At the r2SCAN meta-GGA level, Mg2Cd3ZnTe6 (Cm) shows a unit cell dimension a of 15.12 Å, a b of 4.557 Å, a cell parameter along the c axis of 12.94 Å and a β (conventional cell) of 115.2 °.
At the HSE12s level, Mg5Ag4Cu(1 1 0) (P4/mmm) (9.1 Å thick) shows a theoretical electronic band gap of 0.00 eV.
At the rVV10 level, a barium-for-cesium substitution (Ba_Cs) in CsKPdH4 (I-4m2) (1 out of 4) shows a substitutional energy of -0.82 eV.
According to TM, a phosphorus-for-tellurium substitution (P_Te) (site 2 of 3) in Sb4Te3 (C2/m) (1 out of 18) has a theoretical HOMO-LUMO energy gap ΔEHL of 0.000 eV.